Calculated properties

r2SCAN on HSE06 geometries predicts that the $\mathrm{N_{C}}$–$\mathrm{S_{C}}$ pair in 4H-CSi (4H polytype, charge 0, spin 1/2, on the hexagonal site of C and the quasi-cubic site of C, about Cs symmetry, nucleus: Si with 4 C at 1.88 to 1.90 Å, 2.75 Å from the atom with the most spin) (remark: probably depends on the cell's size) has a spin density integrated over the atom's Voronoi cell of 0.059 electrons.

PBEsol on HSE06 geometries predicts that the point defect $\mathrm{Mn_{Ti}}$ in anatase O$_2$Ti [I4$_1$/amd] (charge -1, spin 2, about D2d symmetry, nucleus: Ti with 6 O at 1.92 to 2.02 Å, 3.02 Å from the atom with the most spin, mean of 4 alike) has a spin density integrated over the atom's Voronoi cell of 0.022 electrons.

r2SCAN on HSE06 geometries predicts that N on As's site next to Si on Ga's site in zinc-blende GaAs [F-43m] (charge 0, spin 1/2, about Cs symmetry, nucleus: Ga with 1 N at 2.14 Å and 3 As at 2.49 to 2.52 Å, 3.3 Å from the atom with the most spin) (remark: this charge is never the stable one; probably depends on the cell's size) has a spin density integrated over the atom's Voronoi cell of 0.033 electrons.

PBEsol on HSE06 geometries predicts that Y on Al's site next to interstitial O in alpha-Al2O3 [R-3c] (charge -1, spin 1/2, about C1 symmetry, nucleus: Y with 7 O at 2.09 to 2.30 Å, part of the defect, 3.87 Å from the atom with the most spin) (remark: this charge is never the stable one) has a spin density integrated over the atom's Voronoi cell of 0.015 electrons.

DD-PBE0 on HSE06 geometries predicts that N on O's site next to Nb on Zr's site in monoclinic ZrO2 [P21/c] (charge -1, spin 1/2, on the O site with 4 Zr at a mean 2.21 Å, about C1 symmetry, nucleus: Zr with 7 O at 2.05 to 2.28 Å, 3.43 Å from the atom with the most spin) has a spin density integrated over the atom's Voronoi cell of 0.006 electrons.

HSE06 predicts that the point defect $\mathrm{Co_{Si}}$ in zincblende Si$_{0.5}$Ge$_{0.5}$ [F$\bar{4}$3m] (an ordered alloy, charge -1, spin 1, about Cs symmetry, nucleus: Ge with 3 Si at 2.39 to 2.41 Å and 1 Co at 2.41 Å, 2.41 Å from the atom with the most spin) has a spin density integrated over the atom's Voronoi cell of -0.185 electrons, an integrated s spin density inside the atomic PAW sphere of -0.015 electrons, an atomic p spin population ρ$_p$ (PAW sphere) of -0.125 electrons and a d contribution to the site's PAW-sphere spin magnetisation of 0.004 electrons.

r2SCAN on HSE06 geometries predicts that the point defect $\mathrm{Mo_{Ti}}$ in antiferrodistortive O$_3$SrTi (charge +1, spin 1/2, about C1 symmetry, nucleus: Mo with 6 O at 1.86 to 2.02 Å, part of the defect and with the most spin) (remark: some of the distortion may be the host's own) has a spin density integrated over the atom's Voronoi cell of 0.613 electrons.

HSE06 predicts that the $\mathrm{Au_{Si}}$–$\mathrm{Te_{Si}}$ pair in c-Si (charge +1, spin 1, about C3v symmetry, nucleus: Si with 4 Si at 2.35 to 2.36 Å, 5.92 Å from the atom with the most spin, mean of 6 alike) (remark: the ground state is unsure) has a spin density integrated over the atom's Voronoi cell of 0.034 electrons, an integrated s spin density inside the atomic PAW sphere of 0.003 electrons, an atomic p spin population ρ$_p$ (PAW sphere) of 0.013 electrons and a d contribution to the site's PAW-sphere spin magnetisation of 0.001 electrons.

HSE06 predicts that Y on Zr's site next to a vacancy of O in ZrSiO4 [I41/amd] (charge 0, spin 1/2, about Cs symmetry, nucleus: Si with 3 O at 1.61 to 1.62 Å, with the most spin) (remark: this charge is never the stable one) has a spin density integrated over the atom's Voronoi cell of 0.549 electrons, an integrated s spin density inside the atomic PAW sphere of 0.060 electrons, an atomic p spin population ρ$_p$ (PAW sphere) of 0.118 electrons and a d contribution to the site's PAW-sphere spin magnetisation of 0.026 electrons.

DD-PBE0 on HSE06 geometries gives the $\mathrm{Al_{Sn}}$–$\mathrm{Ga_{Sn}}$ pair in rutile O$_2$Sn [P4$_2$/mnm] (charge -1, spin 1/2, about Cs symmetry, nucleus: Sn with 6 O at 2.04 to 2.11 Å, 3.6 Å from the atom with the most spin) a spin density integrated over the atom's Voronoi cell of 0.000 electrons.

DD-PBE0 on HSE06 geometries predicts that the $\mathrm{Zr_{Hf}}$–$\mathrm{Zr_{Hf}}$ pair in ferroelectric orthorhombic HfO$_2$ (charge -1, spin 1/2, about C1 symmetry, nucleus: Hf with 7 O at 2.05 to 2.21 Å, 3.4 Å from the atom with the most spin) (remark: the electron may be partly the host's own) has a spin density integrated over the atom's Voronoi cell of 0.029 electrons.

DD-PBE0 on HSE06 geometries predicts that Mn on Si's site in Si2N2O [Cmc21] (charge -2, spin 5/2, about C1 symmetry, nucleus: Si with 1 O at 1.64 Å and 3 N at 1.64 to 1.75 Å, 3.0 Å from the atom with the most spin) has a spin density integrated over the atom's Voronoi cell of 0.011 electrons.

PBEsol on HSE06 geometries gives N on O's site next to N on O's site in HfSiO4 [I41/amd] (charge -1, spin 1/2, about C1 symmetry, nucleus: Si with 3 O at 1.62 to 1.63 Å and 1 N at 1.70 Å, 1.7 Å from the atom with the most spin) (remark: this charge is never the stable one) a spin density integrated over the atom's Voronoi cell of 0.013 electrons.

r2SCAN on HSE06 geometries predicts that the $\mathrm{Mg_{B}}$–$\mathrm{N_{B}}$ pair in h-BN (at the measured lattice, charge 0, spin 1/2, about C1 symmetry, nucleus: N with 1 N at 1.31 Å, 1 B at 1.44 Å and 1 Mg at 1.94 Å, 1.31 Å from the atom with the most spin) has a spin density integrated over the atom's Voronoi cell of 0.195 electrons.

HSE06 predicts that the point defect $\mathrm{Fe_{La}}$ in hexagonal La$_2$O$_3$ [P$\bar{3}$m1] (charge 0, spin 5/2, about C3v symmetry, nucleus: La with 7 O at 2.33 to 2.74 Å, 3.36 Å from the atom with the most spin, mean of 3 alike) has a spin density integrated over the atom's Voronoi cell of 0.000 electrons, an atomic p spin population ρ$_p$ (PAW sphere) of 0.001 electrons and a d contribution to the site's PAW-sphere spin magnetisation of -0.002 electrons.

r2SCAN on HSE06 geometries gives Al on Si's site next to interstitial Li in alpha-quartz SiO2 [P3221] (charge -1, spin 1/2, about C1 symmetry, nucleus: O with 2 Si at 1.66 to 1.73 Å and 1 Li at 1.83 Å, 1.73 Å from the atom with the most spin) (remark: this charge is never the stable one) a spin density integrated over the atom's Voronoi cell of 0.177 electrons.